Computed values

At the r2SCAN level, monoclinic potassium fluoroselenite in P21/m shows an elastic constant (C44) of 7.6 GPa, an elastic constant (C55) of 7.9 GPa, an elastic constant (C66) of 15.2 GPa, an elastic constant (C15) of -1.2 GPa, an elastic constant (C25) of -1.9 GPa and an elastic constant (C35) of -3.3 GPa.
At the r2SCAN+rVV10 level, C2H4CdCl2N4 in P21/c shows an elastic constant (C44) of 14.8 GPa, an elastic constant (C55) of 16.8 GPa, an elastic constant (C66) of 10.2 GPa, an elastic constant (C15) of -4.9 GPa, an elastic constant (C25) of -7.2 GPa and an elastic constant (C35) of -24.3 GPa.
According to r2SCAN, Ta2TeSe2 in P21/m has an elastic constant (C46) of 10.6 GPa.
At the r2SCAN+rVV10 level, monoclinic Eu3Al2As4 in C2/c shows an elastic constant (C46) of -0.9 GPa.